Calculations on a surface Ru atom (bonded to H and 9 Ru, and to P of the adsorbate; 1.1 Å below the adsorbate-free surface's top heavy atom) beside reacted PH3 (split into PH2 (on Ru) and H (on Ru)) on 0.25 ML O(hcp)/Ru(0001)-(2×2) (adsorbate coverage of 0.99 per nm²) with r2SCAN on r2SCAN+rVV10 geometries (remark: other products may be lower) yield an atoms-in-molecules (AIM) charge on Ru in the ground state of 0.02 e and a Bader charge on Ru in the core-hole state, including the charge of the hole of -0.30 e.